Calculated properties

When HfZr3Mo2N6 (P-3m1) is calculated with PET-MAD-S 1.6 (machine-learned potential), the lowest zone-center optical phonon frequency (negative if imaginary) is 72.50 cm^-1.